First-principles data

1. GeSe, 2D form, uniaxial strain of +1.5% parallel to the shortest primitive vector: GGA-PBEsol E$_{vac}$ − E$_{VBM}$ 4.43 eV
2. BiSbTe$_{3}$, 2D form, strained +1.5% along both in-plane axes: GGA-PBEsol E$_{vac}$ − E$_{VBM}$ 5.26 eV
3. ordered In$_{0.5}$Ga$_{0.5}$S, 2D form, in-plane uniaxial ε = +1.5%, ⊥ shortest lattice translation: PBE0@PBE (remark: doubtful) E$_{vac}$ − E$_{VBM}$ 7.04 eV
4. Bi$_{2}$S$_{3}$, 2D form, in the unit cell of Bi$_{2}$Se$_{3}$: LAK E$_{vac}$ − E$_{VBM}$ 6.91 eV
5. In$_{2}$Ga$_{2}$SSe$_{3}$, 2D form, strained +2.4% along both in-plane axes: r²SCAN (remark: doubtful) E$_{vac}$ − E$_{VBM}$ 6.24 eV
6. Bi$_{5}$SbS$_{9}$, 2D form, strained +3% along both in-plane axes: HSE03 E$_{vac}$ − E$_{VBM}$ 6.60 eV
7. Pb2NBr, sheet: GGA-PBE E$_{vac}$ − E$_{VBM}$ 5.70 eV
8. BiSbTa$_{2}$O$_{4}$S$_{4}$, 2D form: GGA-PBEsol (remark: doubtful) E$_{vac}$ − E$_{VBM}$ 6.15 eV